Simulation summary

| Compound | Space group | Case | Functional | Remark | Isotropic hyperfine parameter a for zirconium-91 [MHz] |
|---|---|---|---|---|---|
| monoclinic ZrO2 | P21/c | Cl on O's site next to F on O's site, charge -1, spin 1/2, on the O site with 3 Zr at a mean 2.09 Å and the O site with 3 Zr at a mean 2.09 Å, about C1 symmetry, nucleus: Zr with 7 O at 2.06 to 2.29 Å, 3.26 Å from the atom with the most spin | DD-PBE0 on HSE06 geometries | hardly checked against measurements for such a metal; this charge is never the stable one; much of the isotropic part may be the PAW potential's error; the isotropic part is numerically unsure by about 3 MHz; the orbital term is left out, and may be large; the isotropic part lacks core polarization | 17.8 |
| HfZrO4 | Pc | N_O-La_Hf, polar orthorhombic phase, Hf and Zr in alternate (001) planes, charge +1, spin 1/2, on the O site with 2 Hf and 2 Zr at a mean 2.19 Å, about C1 symmetry, nucleus: Zr with 7 O at 2.00 to 2.38 Å and 1 N at 2.15 Å, 2.15 Å from the atom with the most spin | HSE06 | this charge is never the stable one; the isotropic part is numerically unsure by about 3 MHz; the isotropic part lacks core polarization | 9.73 |